DFT results

Calculations on one impact of a neutral 25 eV Ar atom on α-cristobalite SiO2(101) with 4.9 single silanols per nm², after adding 2.5 HF per nm² (incident along the normal, aimed at a point 0.1 Å from the highest Si atom, on a line that passes 0.65 Å from F 0.4 Å above the top and 0.10 Å from Si 1.1 Å below the top, slab at 0 K, depths below the host's highest atom, negative above it) with r2SCAN molecular dynamics (remark: the total energy wasn't well conserved; one trajectory, not a mean) yield a ΔE$_{pot}$ at 1.2 fs of -0.01 eV, a ΔE$_{pot}$ at 7.1 fs of 0.13 eV, a ΔE$_{pot}$ at 13 fs of 1.72 eV, a ΔE$_{pot}$ at 20.4 fs of 8.17 eV, a ΔE$_{pot}$ at 30.8 fs of 4.88 eV and a ΔE$_{pot}$ at 43.4 fs of 8.71 eV.